Computed values

compound & space group & case & method & remark & ionization potential [eV] & experimental value \\
\hline
Sr2PdO3 & Immm & (010) surface, 7.9 Å film & LDA & - & 3.65 & - \\
BiSbTe3 & R3m & sheet, 3 layers thick & PBE+D3(BJ) & doubtful & 4.67 & - \\
GaSe & - & sheet & revPBE+D3(BJ) & - & 5.67 & - \\
SnPtS2Se2 & Pm & sheet, 2 layers & HSE06@PBE & doubtful & 5.80 & - \\
InAlN2 & - & (010) film, about 12 Å thick (on the ordered crystal's own axes) & PBE & - & 5.14 & - \\
anatase HfO2 & - & (110) surface plane, d_slab = 4.2 Å & HSE06@PBE & - & 6.57 & - \\
KI & Fm-3m & (001) surface plane, d_slab = 10.5 Å & SCAN & - & 5.95 & KI (Fm-3m): ionisation energy = 7.3 eV (photoemission threshold) \\
TiAsCl & P3m1 & sheet, thickness 1 layer & rev-vdW-DF2 & doubtful & 5.26 & - \\
ZrTiO4 & C2/m & (100) surface, 18.2 Å film & PBEsol & - & 7.36 & - \\
wurtzite MgTe & - & (11-20) surface plane, d_slab = 6.8 Å & LDA & - & 5.92 & - \\
ordered Si0.5Ge0.5 & R-3m & (11-20) surface plane, film thickness: 6.0 Å, termination: H & LDA & - & 4.81 & - \\
Si4Ge2As3P3 & - & sheet & HSEsol & doubtful & 5.99 & - \\
3C-SiC & - & (110) surface plane, film thickness: 12.4 Å, termination: H & LDA & - & 5.23 & - \\
B3P2N & Cmcm & sheet, 2 layers thick & rev-vdW-DF2 & - & 4.66 & - \\
InSbSe3 & R3m & sheet, 2 layers thick & PBE+D3(BJ) & doubtful & 4.92 & - \\
BaCl2 & - & (10-10) film, about 14 Å thick & PBEsol+SOC & - & 6.83 & - \\
PbSnSeTe & R3m & (11-20) surface, 4.4 Å film & PBEsol & - & 4.67 & - \\
ZrSSe & C2/m & sheet, 2 layers & r2SCAN+D3(BJ) & - & 6.17 & - \\
thortveitite-type Mg2As2O7 & - & (110) surface plane, d_slab = 10.3 Å & HSE06 & - & 8.97 & - \\
BeSiP2 & R3m & (11-20) surface, 7.2 Å film & r2SCAN+D3(BJ) & - & 5.71 & - \\
Bi2Te2Se & R-3m & sheet, 1 layer & PBE+D3(BJ) & - & 5.37 & - \\
CdSe & - & (110) film, t ≈ 9 Å, outermost Se atoms replaced with S & r²SCAN & - & 6.14 & - \\
ilmenite-type MgSnO3 & R-3 & (11-20) surface plane, d_slab = 5.3 Å & revPBE+D3(BJ) & - & 6.54 & - \\
AlBN2 & - & sheet & PBE+D3 & - & 5.58 & - \\